| Compound | System | Functional | Remark | Initial-state O 1s binding energy relative to the average for oxygen in the defect-free film [eV] | ΔE<sub>B</sub>(O 1s, initial state) with respect to the same site in the defect-free cell [eV] |
|---|---|---|---|---|---|
| amorphous In-Ga-O with In:Ga = 2:1 | O atom (bonded to 2 In and 1 Ga; 3.30 Å from the defect) at an O vacancy holding one H (charge +1; as H on metal; the missing O was bonded to 2 In and 1 Ga; nearest metals Ga at 1.9 Å, In at 2.1 Å, In at 2.2 Å, In at 3.4 Å and In at 3.6 Å) | r2SCAN | not checked against measurements; a learned potential made the glass; without the cell's charged background, about 0.2 eV higher per unit of positive charge; with the core hole its sign may differ | -0.06 | 0.09 |